DFT results

Compound, Case, Theory, Remark, Result
the reaction SiHCH3* → SiCH3* + H* on Si-terminated HfSi(210) (axes b < c < a), -, harmonic transition-state theory on rev-vdW-DF2, this method missed its lab check on barriers, "log10 of the forward rate constant in s⁻¹ at 200 °C 8.2; log10 of the forward rate constant in s⁻¹ at 300 °C 9.2; log10 of the forward rate constant in s⁻¹ at 400 °C 9.8; log10 of the reverse rate constant in s⁻¹ at 300 °C, per site at unit coverages 12.7"
the reaction TiBr* → Ti* + Br* on Si/Ti-terminated C54-TiSi2(131) (axes a < b < c), -, harmonic transition-state theory on r2SCAN+rVV10//rev-vdW-DF2, the same calculation in rev-vdW-DF2 missed its lab check on barriers, "log10 of the forward rate constant in s⁻¹ at 200 °C 3.9; log10 of the forward rate constant in s⁻¹ at 300 °C 5.3; log10 of the forward rate constant in s⁻¹ at 400 °C 6.4; log10 of the reverse rate constant in s⁻¹ at 300 °C, per site at unit coverages 11.5"
surface reaction Ir(CH2CHCH2)(CO)3_ads → Ir(CO)3_ads + CH2CHCH2_ads over Ir(100), -, harmonic transition-state theory on rev-vdW-DF2, this method missed its lab check on barriers; it probably has a faster way to split, "log10 of the forward rate constant in s⁻¹ at 200 °C 9.2; log10 of the forward rate constant in s⁻¹ at 300 °C 9.9; log10 of the forward rate constant in s⁻¹ at 400 °C 10.4; log10 of the reverse rate constant in s⁻¹ at 300 °C, per site at unit coverages 4.9; log10 of the reactive sticking coefficient at 300 °C 0.0"
"cyclo[CH(SiCl3)CHCHCHCH](ads) → Cp(ads) + SiCl3(ads) on Si-terminated ZrSi2(021), axes c < a < b", -, harmonic transition-state theory on rev-vdW-DF2, this method missed its lab check on barriers, "log10 of the forward rate constant in s⁻¹ at 200 °C -2.5; log10 of the forward rate constant in s⁻¹ at 300 °C 0.5; log10 of the forward rate constant in s⁻¹ at 400 °C 2.6; log10 of the reverse rate constant in s⁻¹ at 300 °C, per site at unit coverages -5.0; log10 of the reactive sticking coefficient at 300 °C -6.0"
reaction Mo((CH3)3CN)2Cl2* → Mo((CH3)3CN)2Cl* + Cl* on Mo(110) precovered with 14.3 Al per nm², in-plane cell area 1.75 nm², harmonic transition-state theory on optB88-vdW//rev-vdW-DF2, "the same calculation in rev-vdW-DF2 missed its lab check on clean surfaces' barriers; an adsorbed state may be short-lived; it may split as it lands; may be too fast, as any rise to the separated fragments isn't counted", log10 of the forward rate constant in s⁻¹ at 200 °C 11.9; log10 of the forward rate constant in s⁻¹ at 300 °C 12.1; log10 of the forward rate constant in s⁻¹ at 400 °C 12.3
reaction AlH(N(CH3)2)2* → AlH(N(CH3)2)* + N(CH3)2* on Al/Cu-terminated θ-CuAl2(101), -, harmonic transition-state theory on RPBE//rev-vdW-DF2, -, "log10 of the forward rate constant in s⁻¹ at 200 °C 9.9; log10 of the forward rate constant in s⁻¹ at 300 °C 10.7; log10 of the forward rate constant in s⁻¹ at 400 °C 11.2; log10 of the reverse rate constant in s⁻¹ at 300 °C, per site at unit coverages 9.8; log10 of the reactive sticking coefficient at 300 °C -1.9"
the reaction PtF2* + H* → PtF* + HF* on Pt(111), -, harmonic transition-state theory on r2SCAN+rVV10//rev-vdW-DF2, "the same calculation in rev-vdW-DF2 missed its lab check on barriers; the path may rise further; only an estimate, as no saddle converged", "log₁₀(k1/s⁻¹), forward step, per site with θ = 1 for each adsorbed reactant, T = 200 °C 8.0; log₁₀(k1/s⁻¹), forward step, per site with θ = 1 for each adsorbed reactant, T = 300 °C 9.0; log₁₀(k1/s⁻¹), forward step, per site with θ = 1 for each adsorbed reactant, T = 400 °C 9.6; log10 of the reverse rate constant in s⁻¹ at 300 °C, per site at unit coverages 5.0"
the reaction CH3CH2CH2CH2* → CH3CH2CH2CH* + H* on Al/Ru-terminated RuAl(110), -, harmonic transition-state theory on rev-vdW-DF2, this method missed its lab check on barriers, "log10 of the forward rate constant in s⁻¹ at 200 °C 11.7; log10 of the forward rate constant in s⁻¹ at 300 °C 12.0; log10 of the forward rate constant in s⁻¹ at 400 °C 12.2; log10 of the reverse rate constant in s⁻¹ at 300 °C, per site at unit coverages 8.7"